DFT results

| formula | space group | functional | result |
|---|---|---|---|
| KY(NH2)4 | C2/c | r2SCAN shifted to the HSE06 gap | static refractive index n(0) 1.64; high-frequency dielectric constant 2.70; refractive index n (λ = 589 nm) 1.67; optical anisotropy Δn in the long-wavelength limit 0.029; optical anisotropy Δn (589 nm) 0.037; Abbe number 34 |
| CaV4O10 | Pmm2 | r2SCAN+U shifted to the HSE06 gap | static refractive index n(0) 2.08; high-frequency dielectric constant 4.34; refractive index n (λ = 589 nm) 2.25; optical anisotropy Δn in the long-wavelength limit 0.131; optical anisotropy Δn (589 nm) 0.125; E_onset (direct absorption, α = 1/μm) 1.69 eV |
| AgTcH2F8 | P-1 | r2SCAN+rVV10 shifted to the HSE06 gap | static refractive index n(0) 1.68; high-frequency dielectric constant 2.83; refractive index n (λ = 589 nm) 2.24; optical anisotropy Δn in the long-wavelength limit 0.143; optical anisotropy Δn (589 nm) 0.876; E_onset (direct absorption, α = 1/μm) 2.08 eV |
| C2H8AsNO6 | P21/c | r2SCAN+rVV10 shifted to the HSE06 gap | static refractive index n(0) 1.60; high-frequency dielectric constant 2.55; refractive index n (λ = 589 nm) 1.61; optical anisotropy Δn in the long-wavelength limit 0.048; optical anisotropy Δn (589 nm) 0.051; Abbe number 64 |